[r²SCAN] Ru [P63/mmc], under a constant hydrostatic pressure of 8 GPa, in shear on (0001) along [1-100], other stresses relaxed, stress and strain counted from the hydrostatic state: interatomic distance of the Ru-Ru neighbours stretched most by the load at 14% strain in shear = 2.916 Å, interatomic distance of the Ru-Ru neighbours stretched most by the load at 17.5% strain in shear = 3.092 Å
[r²SCAN] RuAl [Pm-3m], under a constant hydrostatic pressure of 4 GPa, in tension along [100], other stresses relaxed, stress and strain counted from the hydrostatic state: d(Ru–Ru) (most elongated Ru–Ru bond, tensile strain ε = 0%) = 2.964 Å, d(Ru–Ru) (most elongated Ru–Ru bond, tensile strain ε = 1%) = 2.993 Å, d(Ru–Ru) (most elongated Ru–Ru bond, tensile strain ε = 2.5%) = 3.038 Å, d(Ru–Ru) (most elongated Ru–Ru bond, tensile strain ε = 5%) = 3.112 Å, d(Ru–Ru) (most elongated Ru–Ru bond, tensile strain ε = 7.5%) = 3.186 Å, d(Ru–Ru) (most elongated Ru–Ru bond, tensile strain ε = 10%) = 3.260 Å